PBEsol predicts that a random distribution of P on the Ru sublattice of Ru (#194) (6.2 defects per 100 lattice sites) has a typical distance from P to the nearest P of 3.71 Å, a typical distance from P to the nearest Ru of 2.50 Å and a typical distance from Ru to the nearest Ru of 2.60 Å.

PBEsol gives randomly placed P atoms on W sites in W (Im-3m) (3.0 per 100 lattice sites) a typical distance from P to the nearest P of 5.29 Å, a typical distance from P to the nearest W of 2.67 Å and a typical distance from W to the nearest W of 2.71 Å.

PBEsol predicts that randomly placed P atoms on Mo sites in Mo (Im-3m) (3.0 per 100 lattice sites) has a typical distance from P to the nearest P of 5.23 Å, a typical distance from P to the nearest Mo of 2.66 Å and a typical distance from Mo to the nearest Mo of 2.69 Å.

PBEsol gives a random distribution of P on the Al sublattice of Al (#225) (12.0 defects per 100 lattice sites) a typical distance from P to the nearest P of 3.31 Å, a typical distance from P to the nearest Al of 2.51 Å and a typical distance from Al to the nearest Al of 2.77 Å.

PBEsol predicts that a random distribution of P on the Ta sublattice of Ta (#229) (12.0 defects per 100 lattice sites) (remark: the lattice partly rebuilt itself on relaxing) has a typical distance from P to the nearest P of 3.48 Å, a typical distance from P to the nearest Ta of 2.51 Å and a typical distance from Ta to the nearest Ta of 2.73 Å.

PBEsol predicts that a random distribution of P on the Ir sublattice of Ir (#225) (12.0 defects per 100 lattice sites) (remark: many defects may have changed form on relaxing; not fully relaxed) has a typical distance from P to the nearest P of 3.18 Å, a typical distance from P to the nearest Ir of 2.35 Å and a typical distance from Ir to the nearest Ir of 2.64 Å.

PBEsol predicts that a random distribution of P on the Si sublattice of CoSi$_{2}$ (#225) (Si-site fraction 9%, overall site fraction 5.8/100) has a typical distance from P to the nearest P of 3.67 Å, a typical distance from P to the nearest Co of 2.23 Å, a typical distance from P to the nearest Si of 2.65 Å, a typical distance from Co to the nearest Co of 3.69 Å, a typical distance from Co to the nearest Si of 2.28 Å and a typical distance from Si to the nearest Si of 2.62 Å.

PBEsol predicts that a random distribution of P on the Co sublattice of Co (#194) (6.2 defects per 100 lattice sites, initialized ferromagnetically) has a typical distance from P to the nearest P of 3.34 Å, a typical distance from P to the nearest Co of 2.32 Å and a typical distance from Co to the nearest Co of 2.41 Å.